{"compound": "Ti4N3", "space_group": "Cmmm", "method": "r2SCAN with the coupling to phonons", "γ (r2SCAN) [mJ/(mol K²)]": 12.48}
{"compound": "N2ScZr", "space_group": "P-3m1", "method": "r2SCAN with the coupling to phonons", "γ (r2SCAN) [mJ/(mol K²)]": 3.38}
{"compound": "B2CNd", "space_group": "R-3m", "method": "r2SCAN with the coupling to phonons", "γ (r2SCAN) [mJ/(mol K²)]": 3.85}
{"compound": "C14 Laves phase ScTc2", "space_group": "P63/mmc", "method": "r2SCAN with the coupling to phonons", "γ (r2SCAN) [mJ/(mol K²)]": 20.53}